Computed values

Crystal, Space group, Theory, λep
tetragonal Nb4CuBe, P4/mcc, linear response in r²SCAN, 0.57
tetragonal ScNiGa5, P4/mmm, linear response in PBEsol, 0.39